Calculated properties

Within rev-vdW-DF2, H2O adsorbed on (110)-oriented molybdenum after prior adsorption of 2.3 C₅H₅ groups per nm² (1.75 nm² cell) (remark: this method missed its lab check on clean surfaces) is found to have an adsorption energy, with more negative values meaning stronger binding of -0.59 eV. Within transition-state theory on optB88-vdW//r²SCAN+rVV10, the reaction CoCp2 → Co(C5H5)* + C5H5* (CoCp2 = bis(cyclopentadienyl)cobalt) on clean cobalt (0001) surface (0.84 nm² cell, gas at 10 Pa) (remark: r2SCAN+rVV10 missed its lab check on sticking probabilities; crowded by its periodic images; from a constrained structure, not a true saddle; the adsorbed molecule has a nearly broken bond; with estimated vibrations) is found to have an Ea(from adsorbed state, 250 °C) in the Arrhenius rate law of 0.64 eV and a log10[k(250 °C)/s⁻¹] for the adsorbed precursor state reacting of 6.8. A vacancy of O in monoclinic ZrO2 (space group P21/c) (charge -1, spin 1/2, on the O site with 4 Zr at a mean 2.21 Å, about C1 symmetry, nucleus: Zr with 6 O at 2.03 to 2.32 Å, 3.31 Å from the atom with the most spin) was studied in DD-PBE0 on HSE06 geometries (remark: hardly checked against measurements for such a metal; much of the isotropic part may be the PAW potential's error; the isotropic part is numerically unsure by about 3 MHz; the orbital term is left out, and may be large; the isotropic part lacks core polarization), where its ⁹¹Zr isotropic hyperfine coupling constant equals 11.3 MHz. Within HSE06, Ti on Hf's site in HfZrO4 (space group Pc) (polar orthorhombic phase, Hf and Zr in alternate (001) planes, charge -1, spin 1/2, about C1 symmetry, nucleus: O with 1 Ti at 2.06 Å, 1 Zr at 2.09 Å and 1 Hf at 2.11 Å, 2.06 Å from the atom with the most spin) is found to have a ¹⁷O isotropic hyperfine coupling constant of 3.84 MHz, a ¹⁷O dipolar hyperfine coupling T (A∥ = a_iso + 2T) of -2.09 MHz, an oxygen-17 quadrupole coupling constant (QCC) of 2.01 MHz, an EFG asymmetry parameter η of 0.30, an atomic spin population (Voronoi partitioning) of 0.017 electrons and a local s-channel spin population (PAW-sphere projection) of -0.001 electrons. Within r²SCAN, an In atom (bonded to 6 O at 2.11 to 2.23 Å) in low-density a-InGaZnO4 model with ρ = 5.53 g·cm⁻³ (defect-free, quenched sample 3) (remark: such values missed their lab check, which had only other elements; a learned potential made the glass) is found to have a ¹¹⁵In C_Q of 197 MHz and an EFG asymmetry parameter η of 0.51. Within PBEsol, diffusion of interstitial H in gallium phosphide (GaP) (path: the lowest for long-range travel, charge -1) (remark: not checked against measurements) is found to have a migration energy of 0.77 eV, an activation volume for migration (positive when the barrier increases with pressure) of 0.4 Å³, a dE_m/dε for in-plane biaxial strain, (001) plane (ε > 0 in tension) of -2 meV/%, a min. dE_m/dε over orientations (uniaxial stress ∥ [110], tensile ε > 0) of -29 meV/% and a max. dE_m/dε over orientations (uniaxial stress ∥ [110], tensile ε > 0) of 27 meV/%. The reaction Mo(NMe2)4 → Mo(NMe2)3* + NMe2* (Mo(NMe2)4 = tetrakis(dimethylamido)molybdenum) on clean copper (111) surface (0.88 nm² cell) was studied in r²SCAN+rVV10 (remark: this method missed its lab check on barriers; crowded by its periodic images; the saddle may be that of another motion), where its energy barrier with respect to the adsorbed state equals 0.54 eV and its saddle-point energy relative to the isolated reactants equals -1.31 eV. Within PBEsol ΔSCF on r²SCAN+rVV10 geometries, a Cl atom (bonded to C of the surface) of reacted Cl2 (split into CH3Cl (with CH3 from the slab, with no bond to the surface) and Cl (on Si)) on amorphous SiO2 with 4.1 Si-CH3 groups/nm² (coverage 0.69 per nm²) (remark: its lab check passed, but had no case like this; one small patch, and a learned potential made the glass; other products may be lower) is found to have an EB(Cl 2p3/2) (adsorbate-free surface E_vac = 0, calibrated to one experimental line) of 205.04 eV. Within r²SCAN, Si-terminated fluorite NiSi2(111) with one adsorbed O atom per cell (cut with its top layer 0.78 Å above the next (Ni) layer, 151 Å² surface cell) (remark: not checked against measurements) is found to have a fraction of reflected electrons with conserved in-plane wavevector of 0.97 and an electron band-switching probability on reflection of 0.24. Within r²SCAN, an O atom (bonded to 1 In and 3 Zn at 1.96 to 2.22 Å) in amorphous 1:1:4 indium-gallium-zinc oxide (defect-free, quenched sample 2) (remark: such values missed their lab check; a learned potential made the glass) is found to have a ¹⁷O NMR quadrupolar coupling parameter C_Q of -2.97 MHz and an EFG asymmetry parameter η of 0.52. the aqueous VO(OH)2-OVO(OH)2 + F⁻ reaction (V–O cleavage, V2O5 cluster model) (3 further explicit waters, etchant at 1 mol/L, a path on which the metal first binds the new group) was studied in ωB97M-V/SMD//B3LYP-D4 (remark: this method missed its lab check; the metal has fewer neighbors than in many solids, so may react far more easily than its film; the metal may hold too few waters; ωB97M-V's barriers on metals are below measured ones; forms with a further bridge, which can be much lower, were left out), where its gas-phase electronic contribution to the activation free energy at 25 °C equals 38.8 kJ mol⁻¹, its continuum solvation contribution to ΔG‡ at 25 °C equals -1.6 kJ mol⁻¹, its ΔZPE term of the free-energy barrier ΔG‡ at 25 °C equals -3.2 kJ mol⁻¹, its thermal enthalpy part of the Gibbs energy barrier at 25 °C equals 0.6 kJ mol⁻¹ and its −TΔ‡S (25 °C) equals -1.3 kJ mol⁻¹. Within r²SCAN+rVV10 on rescaled r²SCAN geometries, an interstitial S atom (S_i) in titanium aluminide (TiAl) (space group P4/mmm) (under 1 bar of S2, if no compound forms) (remark: not checked against measurements; run without spin, though r2SCAN would give the crystal moments) is found to have a base-10 logarithm of the solid solubility of sulfur at 400 °C in atoms per matrix atom of -3.2 and a base-10 logarithm of the solid solubility of sulfur at 800 °C in atoms per matrix atom of -4.0. Within PBEsol, the basal ⟨a⟩ edge dislocation in titanium (Ti) (space group P63/mmc) (Burgers vector 1/3⟨11-20⟩, line along ⟨1-100⟩, glide plane (0001), dipole array with cores 25 Å apart) (remark: not checked against measurements) is found to have an E_core + Eel per unit length of dislocation of 0.673 eV/Å, a prelogarithmic factor Kb²/4π of 0.264 eV/Å and a dislocation excess volume per unit length of 1.4 Å³/Å. The Zr-vacancy pair (Zr_Hf–V_O) in m-hafnium oxide (charge 0, on the O site with 4 Hf at 2.14 to 2.25 Å, atom: Hf with 6 O at 2.05 to 2.21 Å, 2.1 Å from the defect) was studied in r²SCAN (remark: the vacancy's electrons may be shared out unevenly), where its net Bader charge on Hf in the ground state equals 2.38 e and its Δq_Bader(Hf) relative to the pristine bulk equals -0.27 e. Within r²SCAN+rVV10 with HSE06 band edges, a substitutional I impurity at the Te site (I_Te) in rhombohedral antimony telluride (space group R-3m) (on the 6c site with 3 Sb neighbours at a mean 3.00 Å, in the growth that favours it most, with chemical potentials relative to the elements of -1.06 eV for I and -0.22 eV for Te) (remark: an unsure finite-size correction; not checked against measurements) is found to have an E_form at the VBM (q = +1) of 0.70 eV and a midgap formation energy of 0.92 eV. substitutional F on the O site in amorphous In-Ga-O (In:Ga = 1:1) (at an O site originally bonded to Ga at 1.84 Å, Ga at 1.84 Å, In at 2.18 Å) was studied in HSE06 (remark: a learned potential made the glass; not checked against measurements; one site in one model), where its reaction energy for filling the oxygen vacancy with ½F2 (charge state 0 → +1, Fermi level at the CBM, negative if favorable) equals -4.29 eV and its reaction energy for filling the oxygen vacancy with ½F2 (charge state +2 → +1, Fermi level at the CBM, negative if favorable) equals -4.01 eV. Within TASK on r²SCAN geometries, 4H-SiC (P63mc) with Sn on 2.78% of the C sites (1.3×10²¹ cm⁻³) (periodic array of neutral dopants, site beside 4 Si (hexagonal), at the undoped r2SCAN lattice, site symmetry 3m, no spin-orbit coupling) (remark: not checked against measurements; another form is close in energy, and other methods may prefer it; the valence band edge is ill-defined) is found to have a calculated mean energy of the lowest impurity band in the gap (above the valence band edge) of 0.41 eV, a calculated bottom of the lowest impurity band in the gap (above the valence band edge) of 0.16 eV, a calculated top of the lowest impurity band in the gap (above the valence band edge) of 0.52 eV, a filling of the lowest impurity band in the gap of 100 %, a share on Sn of the lowest impurity band in the gap of 34 % and a share on Sn's neighbors of the lowest impurity band in the gap of 22 %. Within r²SCAN, the Σ25 (430)[001] symmetric tilt grain boundary in diamond-cubic Ge (remark: from thin grains and few k-points, so it can be tenths of an eV off; may depend on the cell's size) is found to have a highest occupied level relative to the bulk VBM of 0.08 eV and a lowest unoccupied state energy referenced to the bulk conduction-band minimum of -0.26 eV. An O atom (bonded to 1 In, 1 Ga and 1 Zn at 1.82 to 2.08 Å) in amorphous 1:3:2 indium-gallium-zinc oxide (defect-free, quenched sample 5) was studied in r²SCAN with semicore states (remark: such values missed their lab check; a learned potential made the glass), where its ¹⁷O NMR quadrupolar coupling parameter C_Q equals 5.57 MHz. The Al-Au pair (Al_Si–Au_Si) in silicon (Si) (charge +1, spin 1/2, about Cs symmetry, nucleus: Si with 3 Si at 2.33 to 2.37 Å and 1 Au at 2.45 Å, 4.12 Å from the atom with the most spin, mean of 2 alike) was studied in HSE06 (remark: rough, as it's sensitive to the k-mesh; the isotropic part lacks core polarization), where its ²⁹Si principal hyperfine coupling constant (smallest in magnitude) equals -3.23 MHz, its middle principal silicon-29 HFC value by magnitude equals -4.43 MHz and its largest-magnitude principal value of the ²⁹Si hyperfine tensor equals -31.8 MHz. Within r²SCAN-D4//ωB97X-D3(BJ), fragmentation of a free W(OH) molecule into W⁺ + OH⁻ by inelastic electron scattering (remark: not checked against measurements; a ground state's spin is unsure) is found to have a thermochemical reaction threshold ΔE(0 K) of 10.33 eV. The reaction aniline → C6H6N* + H* (by C-H scission) on bare WC(0001), ending in W (0.88 nm² cell, gas at 10 Pa) was studied in transition-state theory on optB88-vdW//r²SCAN+rVV10 (remark: r2SCAN+rVV10 missed its lab check on sticking probabilities; assumes that the H is carried off; with estimated vibrations), where its log10 of the site-normalized net reaction rate in s⁻¹ at 150 °C, with competing channels neglected equals -0.4, its log10 of the site-normalized net reaction rate in s⁻¹ at 250 °C, with competing channels neglected equals 2.2, its log10 of the site-normalized net reaction rate in s⁻¹ at 350 °C, with competing channels neglected equals 3.9 and its log10 of the site-normalized net reaction rate in s⁻¹ at 450 °C, with competing channels neglected equals 4.3. Within DD-r²SCAN, an interstitial Mn atom (Mn_i) in zinc-blende Si0.5Ge0.5 (an ordered alloy, net spin 4 μB at charge +1 and 3 μB at charge 0) (remark: the spin is unsure; such values missed their lab check) is found to have a vertical emission energy for recombination of a conduction band electron with the defect in charge state +1 of 0.19 eV, a vertical photoionisation energy for electron release from charge state 0 of 0.38 eV, a vertical optical emission energy, defect to valence band, charge 0 before capture of 0.72 eV and a vertical photoionisation energy for hole release from charge state +1 of 0.91 eV. Within r²SCAN+rVV10//rev-vdW-DF2, adsorbed BBB on the Si-terminated (011) facet of IrSi (axes chosen so that b < a < c) (remark: the same calculation in rev-vdW-DF2 missed its lab check) is found to have an energy of formation from BH3(g) and H2(g) of -1.63 eV. gaseous RuO(OH)2 (name: dihydroxooxoruthenium) was studied in ωB97M-V//ωB97X-D3(BJ) (remark: a ground state's spin is unsure), where its O(2p) character of the hole left by vertical ionisation equals 51 %, its Ru(4d) character of the hole left by vertical ionisation equals 46 % and its hole-orbital RMS radius (vertical ionisation) equals 1.3 Å. Within r²SCAN+rVV10//rev-vdW-DF2, the formation of atomic boron and hexafluoroacetylacetonate from BOC(CF3)(CHC(CF3)(O)) on Ru(0001) (all species adsorbed) (hfac: hexafluoroacetylacetonate) (remark: not checked against measurements) is found to have a reaction energy for separately adsorbed reactants and products of 0.38 eV. Within r²SCAN ΔSCF, the H-O pair (H_i–O_i) in hexagonal lanthanum oxide (space group P-3m1) (charge +1, on the O site with 6 La at 2.73 Å, atom: O with 1 O at 1.47 Å and 4 La at 2.46 to 3.13 Å, bonded to the defect's own O) (remark: such values missed their lab check) is found to have an oxygen 1s core-electron binding energy minus its value at the same site in the defect-free lattice of 3.06 eV, an O 1s binding energy minus its site-averaged value in the defect-free lattice of 2.79 eV, an O 1s BE shift due to initial-state effects, relative to the same lattice site in the pristine bulk of 2.54 eV and a final-state contribution to the O 1s core-level shift relative to the same site in the perfect crystal of 0.52 eV. Within PBE0-D3(BJ)//ωB97X-D3(BJ), the electron-induced loss of a singly charged bromine cation from gas-phase InClBr leaving neutral InCl and 2 free electrons (remark: not checked against measurements) is found to have a thermochemical reaction threshold ΔE(0 K) of 13.23 eV. tetragonal (P42/nmc) ZrO2 doped with Si on 3.12% of the cation sites, plus uncompensated vacancies on 3.12% of the O sites (stress-free, one quasi-random Zr31SiO62 cell) was studied in HSE06 on r²SCAN+rVV10 geometries (remark: not checked against measurements), where its calculated band gap (counting any defect levels) equals 2.09 eV. Within ωB97M-V//PBE0-D3(BJ), gaseous VI2 is found to have a ground-state multiplicity of 4. the gas-phase ion-pair formation e⁻ + Hhfac → CF3C(O)CHC(CF2)OH⁺ + F⁻ + e⁻ (parent molecule: hexafluoroacetylacetone (enol)) was studied in B2GP-PLYP-D3(BJ)//ωB97X-D3(BJ) (remark: not checked against measurements), where its thermochemical reaction threshold ΔE(0 K) equals 9.90 eV. the gas-phase dissociation (SiMe2OMe)2O⁺ (rearranged) → CH3Si(O)(CH3)OCH3⁺ (rearranged) + SiMe2(OMe) (parent molecule: 1,3-dimethoxytetramethyldisiloxane) was studied in ωB97M-V//ωB97X-D3(BJ) (remark: not checked against measurements), where its D(0 K) equals 3.55 eV.